compound, theory, E_form vs. the atom in crystalline Si [eV], ΔE of the hop [eV], energy barrier for the hop [eV]
"Si diffusion step via Si(0)–Si(3+)–O (entry 17, with Si–Si distance 2.34 Å and Si–O–Si angle 129°) in Si(110)–SiO2 interface model H strained by -3.0%", HSE06, 4.04, -0.350, 2.14